Simulation summary

The O_C defect in 4H-carborundum (4H phase, defect on the C h site, charge state +1, 1 unpaired spin, without free-carrier scattering, orientationally averaged) was studied in r²SCAN + T-matrix and Boltzmann transport (remark: this method missed its lab check on dopants that give free carriers; the defect's scattering is probably a little low; leaves out scattering by the defect's spin or reorientation), where its phononic thermal conductivity at 300 K with 1 × 10¹⁷ defects per cubic centimeter equals 428 W/m-K, its κL at 300 K with 1 × 10¹⁸ defects/cm³ equals 419 W/m-K, its κph (T = 300 K, n_def = 1 × 10¹⁹ cm⁻³) equals 361 W/m-K and its phononic thermal conductivity at 300 K with 1 × 10²⁰ defects per cubic centimeter equals 210 W/m-K.